First-principles data

* amorphous HfO2 with 6.7 OH per nm², reaction C6H15OSi* + H* → C6H16OSi at a full inhibitor layer of butyl(dimethylamino)dimethylsilane (bound by SiMe2(nBu)(NMe2) + H* → SiC6H15* + C2H7N; 2.5 per nm²), 1.19 nm² cell: HSE06-D3(BJ)//r²SCAN+rVV10 (remark: r2SCAN+rVV10 missed its lab check on layers' densities and losses; one patch of a glass that a learned potential made; other bonds change too) E_rxn, separated final state 1.87 eV, E_des of the gaseous product 1.58 eV